Crystal & Functional & Remark & DH_298 (bond dissociation enthalpy) [kJ mol⁻¹] \\
\hline
gas-phase reaction GeF2(OH)2 → GeF2(OH) + OH & ωB97M(2)//PBE0-D3(BJ) & not checked against measurements & 440.2 \\